We ran r2SCAN on r2SCAN+rVV10 geometries on a surface Al atom (bonded to 3 N, and to F of the adsorbate; 0.2 Å above the adsorbate-free surface's top heavy atom) beside reacted MoF6 (split into F4Mo (on Al and N) and 2 × F (on Al)) on clean AlN(10$\bar{1}$0) surface (θ = 1.08 nm⁻²) (remark: other products may be lower) and found that its Bader charge on Al in the ground state is 2.43 e and its Bader charge on Al in the core-hole state, including the charge of the hole is 2.78 e. We ran r2SCAN on La on Al's site next to Si on Al's site in α-Al2O3 (R-3c) (charge -1) and found that its QTAIM charge of a single Al atom 3.7 Å away from the defect centre is 2.46 e, its QTAIM charge of a single O atom 4.0 Å away from the defect centre is -1.68 e, its QTAIM charge of a single O atom 4.1 Å away from the defect centre is -1.60 e, its QTAIM charge of a single O atom 4.2 Å away from the defect centre is -1.67 e and its QTAIM charge of a single Al atom 4.4 Å away from the defect centre is 2.50 e.